Simulation summary

Within r²SCAN+rVV10, La2YRh2 (R-3, rhombohedral) is found to have a calculated density of 7.57 g/cm3, an energy above the lowest-energy combination of other phases of 11 meV atom⁻¹, a cohesive energy of the solid of 5.58 eV/atom and a DOS(E_F) of 0.70 per eV per atom.
PaPt2In (Fm-3m, cubic) was studied in DFT-r2SCAN, where its calculated density equals 15.24 g/cm3, its energy above the lowest-energy combination of other phases equals 86 meV atom⁻¹, its cohesive energy of the solid equals 5.89 eV/atom and its DOS(E_F) equals 0.95 per eV per atom.
BaThPt2 (Pmmn, orthorhombic) was studied in DFT-r2SCAN, where its calculated density equals 11.49 g/cm3, its energy above the lowest-energy combination of other phases equals -3 meV atom⁻¹, its cohesive energy of the solid equals 5.94 eV/atom and its DOS(E_F) equals 0.67 per eV per atom.
Within DFT-r2SCAN, YAuPb (F-43m) is found to have a calculated density of 10.43 g/cm3, an energy above the lowest-energy combination of other phases of -97 meV atom⁻¹, a cohesive energy of the solid of 4.28 eV/atom and a DOS(E_F) of 0.03 per eV per atom.